formula & system & method & remark & result \\
\hline
film of InGaP₂(100) [zincblende (110)] on Tb₂O₂Te(103) & - & r2SCAN+rVV10 with HSE06 band edges & 4f levels left out & E_v(InGaP₂) - E_v(Tb₂O₂Te) 0.17 eV; E_c(InGaP₂) - E_c(Tb₂O₂Te) 0.19 eV \\
Si(111) contacted by Ca₅Si₃, with P segregation & - & r2SCAN with HSE06 band edges & this method failed its lab check & electron injection barrier 0.61 eV; hole injection barrier 0.51 eV \\
As_Si substitutional impurity at the NiSi(001)∥Si(001) interface & areal density 1.12 × 10¹⁴ cm⁻² & r2SCAN meta-GGA & the contact is strongly strained; an idealized interface; this method failed its lab check & energy difference ΔE for Si-site substitution in bulk-like Si, measured from the main interface site 0.84 eV; energy at the substitutional site in the seventh Si atomic layer relative to the main interface site 0.59 eV; energy for Si-site substitution in the third atomic layer of Si with respect to the main interfacial site 0.16 eV; energy for Si-site substitution in the second atomic layer of Si with respect to the main interfacial site 0.01 eV; energy difference ΔE for Si-site substitution in the first Si atomic layer, measured from the main interface site 0.00 eV; ΔE (substituting for Si in bulk NiSi, relative to the main interface site) 1.08 eV \\
nitrogen occupying the arsenic site at the boundary between the Al₀.₂₅Ga₀.₇₅As layer and the underlying GaAs(001) & areal density 1.56 × 10¹⁴ cm⁻² & r2SCAN meta-GGA & - & segregation energy from bulk GaAs -0.34 eV; segregation energy from bulk Al₀.₂₅Ga₀.₇₅As -0.01 eV; impurity transfer energy from bulk GaAs to bulk Al₀.₂₅Ga₀.₇₅As -0.33 eV; change in the band discontinuities ΔE_v and ΔE_c (Al₀.₂₅Ga₀.₇₅As minus GaAs) 0.05 eV \\